{"compound": "Co₄ZrCaSi₄", "space_group": "C2/m", "method": "DFT-PBE", "density of states within about 0.2 eV of the Fermi level [states/eV per atom]": 0.531}
{"compound": "ThAl2", "space_group": "P6/mmm", "method": "r²SCAN+rVV10", "density of states within about 0.2 eV of the Fermi level [states/eV per atom]": 0.203, "mean Fermi velocity [10⁵ m/s]": 4.452}
{"compound": "HfTa2C3", "space_group": "P-3m1", "method": "revPBE", "density of states within about 0.2 eV of the Fermi level [states/eV per atom]": 0.267}
{"compound": "NbSeTe", "space_group": "P3̄m1", "system": "two-dimensional crystal, 3-layer stack", "method": "DFT-r2SCAN", "density of states within about 0.2 eV of the Fermi level [states/eV per atom]": 0.945}
{"compound": "(010) Mo₂WTa surface", "space_group": "Cmm2", "system": "4.6 Å thick film", "method": "DFT-PBE", "density of states within about 0.2 eV of the Fermi level [states/eV per atom]": 1.030}
{"compound": "(001) cubic platinum dibismuthide surface", "system": "6.7 Å thick film", "method": "DFT-PBE", "remark": "doubtful", "density of states within about 0.2 eV of the Fermi level [states/eV per atom]": 0.303}
{"compound": "TaW2N3", "space_group": "P-62m", "system": "(10-10) surface, 8.6 Å film", "method": "DFT-PBEsol", "remark": "doubtful", "density of states within about 0.2 eV of the Fermi level [states/eV per atom]": 0.405}
{"compound": "(110) NiCoGeSi surface", "space_group": "Pmm2", "system": "6.7 Å thick film", "method": "DFT-PBE", "density of states within about 0.2 eV of the Fermi level [states/eV per atom]": 0.702}
{"compound": "(0001) hcp technetium surface", "system": "4.4 Å thick film", "method": "DFT-PBEsol", "density of states within about 0.2 eV of the Fermi level [states/eV per atom]": 1.097}
{"compound": "(010) Ge₄Si₃C surface", "space_group": "Cm", "system": "7.5 Å thick film", "method": "SCAN", "density of states within about 0.2 eV of the Fermi level [states/eV per atom]": 0.108}
{"compound": "ordered Hf₀.₅Zr₀.₅In", "space_group": "P2₁/m", "method": "DFT (LDA)", "density of states within about 0.2 eV of the Fermi level [states/eV per atom]": 0.666}
{"compound": "(112̄0) PbSiGe₂ surface", "space_group": "R3m", "system": "6.2 Å thick film", "method": "DFT-PBE", "density of states within about 0.2 eV of the Fermi level [states/eV per atom]": 0.546}
{"compound": "LiZn3", "space_group": "P63/mmc", "system": "(0001) surface, 4.3 Å film", "method": "DFT-PBEsol", "density of states within about 0.2 eV of the Fermi level [states/eV per atom]": 0.389}
{"compound": "Fe4Co", "space_group": "R-3m", "system": "(0001) surface, 12.3 Å film", "method": "DFT-PBEsol", "density of states within about 0.2 eV of the Fermi level [states/eV per atom]": 0.908, "spin polarisation near the Fermi level [%]": -38.69, "largest spin moment on one atom [μB]": 2.823}
{"compound": "(001) Ta₃Hf₂ surface", "space_group": "C2/m", "system": "8.7 Å thick film", "method": "DFT (LDA)", "density of states within about 0.2 eV of the Fermi level [states/eV per atom]": 1.202}
{"compound": "ZnSiCS", "space_group": "R3m", "system": "two-dimensional crystal, 1L", "method": "PBE+D3(BJ)", "density of states within about 0.2 eV of the Fermi level [states/eV per atom]": 0.274}